Crystal	System	Method	Remark	Result
Mn_Si at the coincidence-site-lattice interface between Si-terminated CoSi₂(111) and N-terminated wurtzite AlN(0001̄)	1 solute per 1.10 nm², 9:13 surface unit cell match, twist angle 13.9°, AlN strain 0.7% and 0.7%	RPBE	the same calculation in r2SCAN missed its lab check; an idealized interface, with no sites tried inside the AlN; the conductor would break within itself first; includes a transfer of charge that parted faces wouldn't have	Rice-Wang change in the work of separation per solute atom (negative if embrittling) (solute on the AlN fracture surface) -0.84 eV
amorphous 10:1:1 indium-gallium-zinc oxide	O atom (bonded to 3 In; 3.56 Å from the defect) at interstitial H (charge -1; as H on metal; nearest metals Zn at 1.9 Å, Ga at 2.0 Å, In at 2.1 Å, In at 3.1 Å and In at 3.1 Å)	r2SCAN	not checked against measurements; a learned potential made the glass; usually not the lowest form at this charge; without the cell's charged background, about 0.2 eV higher per unit of positive charge; with the core hole its sign may differ	initial-state O 1s binding-energy shift (relative to its element's mean in the defect-free film) -0.11 eV; initial-state O 1s binding-energy shift (relative to the same atom without the defect) -0.17 eV
2H-molybdenum(IV) sulfide	oxygen substitutional on sulfur next to a titanium substitutional on molybdenum, 2H polytype, at the measured lattice, charge -1, Cs symmetry, local vibrational mode: the 2nd highest of 3	HSE06	may lie within the host's longitudinal optical band	harmonic wavenumber 498 cm-1
monolayer MoTe₂ with an adsorbed Co_2 cluster	lowest-energy structure found, unreacted with the surface	PBEsol	the same calculation in r2SCAN+rVV10 missed its lab check; an atom lies within the surface; includes the cost of raising sunken adatoms to the surface; a much lower form may have been missed; rests on an intact structure that is metastable against reacting with the surface; a cluster changed between flat and heaped in this method; the flat form isn't level	binding energy per atom against isolated adatoms (positive if bound) -0.50 eV; energy to detach one atom as an isolated adatom -1.00 eV